First-principles data

[r2SCAN] aluminium (Fm-3m, #225), brittle cleavage along a (111) sheet of Pd solutes occupying Al lattice sites, Γ_Pd = 3.63 nm⁻² (1 per 4 primitive 2D cells), cell charge q = 0, cleaved between atomic planes spaced by 2.30 Å (remark: this method missed its lab check): change in relaxed cleavage energy per palladium atom (energy of segregation from the crystal to the cleaved surface, negative means embrittlement) = -0.09 eV, relative change in relaxed cleavage energy compared with the pristine crystal = -2.8 %